C4 Ta1 Ti2 W1 [No. 160] by AM05 -> density of states within about 0.2 eV of the Fermi level 0.349 states/eV per atom
Co1 Ga1 Mn2 [No. 99] by PBEsol+SOC -> density of states within about 0.2 eV of the Fermi level 0.884 states/eV per atom, largest spin moment on one atom 2.925 μB, largest orbital moment on one atom, in size 0.046 μB
C1 Cr1 Fe2 Sn1 [No. 123], under uniaxial strain of -1.5% in the [001] direction by DFT (r2SCAN) -> density of states within about 0.2 eV of the Fermi level 0.648 states/eV per atom, spin polarisation near the Fermi level -33.02 %, largest spin moment on one atom 2.134 μB, energy relative to the unstrained cell 2.472 meV/atom, uniaxial stress, positive in tension -4.133 GPa
Al3 V1 Zr2 [No. 166], ε = +2.4% along [0001], all other strain components zero by MS2 -> density of states within about 0.2 eV of the Fermi level 0.710 states/eV per atom, spin polarisation near the Fermi level -0.01 %, largest spin moment on one atom 1.329 μB
In1 Rh7 [No. 225] by LDA (VWN) -> density of states within about 0.2 eV of the Fermi level 1.068 states/eV per atom
In1 Si1 Zr6 [No. 200] by DFT (r2SCAN) -> density of states within about 0.2 eV of the Fermi level 1.239 states/eV per atom
B2 Pd3 [No. 167] by HISS+SOC -> density of states within about 0.2 eV of the Fermi level 0.124 states/eV per atom
Ag1 Mg2 Pd1 [No. 225] by BEEF-vdW -> density of states within about 0.2 eV of the Fermi level 0.340 states/eV per atom, mean Fermi velocity 11.01 10⁵ m/s
Se6 Sn2 Ti1 [No. 12], constrained to the HfSn$_2$Se$_6$ lattice by DFT-LDA -> density of states within about 0.2 eV of the Fermi level 0.296 states/eV per atom
CaCdMgSi2 [I-4m2] by DFT (PBEsol) -> density of states within about 0.2 eV of the Fermi level 0.416 states/eV per atom, shear modulus (Hill average) 14.35 GPa, Young's modulus (Hill average) 39.91 GPa, elastic constant C11 99.39 GPa, elastic constant C12 28.75 GPa, elastic constant C13 46.91 GPa
LuHfN [P-6m2] by DFT (PBEsol) -> density of states within about 0.2 eV of the Fermi level 0.369 states/eV per atom, shear modulus (Hill average) 83.71 GPa, Young's modulus (Hill average) 206.9 GPa, elastic constant C11 296.3 GPa, elastic constant C12 80.04 GPa, elastic constant C13 48.71 GPa
ordered W$_{0.25}$Mo$_{0.75}$C [No. 25] by r²SCAN+SOC -> density of states within about 0.2 eV of the Fermi level 0.188 states/eV per atom